When a Zn atom (bonded to 4 O; 2.66 Å from the defect) at an O vacancy holding two H (charge 0; as two H on metals; the missing O was bonded to 1 In and 3 Zn; nearest metals Zn at 1.9 Å, Zn at 2.0 Å, In at 2.1 Å, Zn at 2.7 Å and Zn at 2.9 Å) in indium zinc oxide (amorphous, 1 In per 2 Zn) is calculated with LAK on r²SCAN geometries (remark: such values missed their lab check; a learned potential made the glass; the sign means little, as η is near 1), the ⁶⁷Zn quadrupole coupling constant (C_Q) is -33.2 MHz.
When a Zn atom (bonded to 4 O; 3.82 Å from the defect) at an O vacancy holding two H (charge 0; as two H on metals; the missing O was bonded to 1 Ga and 3 Zn; nearest metals Zn at 2.0 Å, Ga at 2.2 Å, Zn at 2.3 Å, Zn at 2.3 Å and Ga at 3.3 Å) in gallium zinc oxide (amorphous, 1 Ga per 2 Zn) is calculated with r²SCAN (remark: such values missed their lab check; a learned potential made the glass), the ⁶⁷Zn quadrupole coupling constant (C_Q) is -16.7 MHz and the asymmetry parameter of the nuclear quadrupole interaction is 0.49.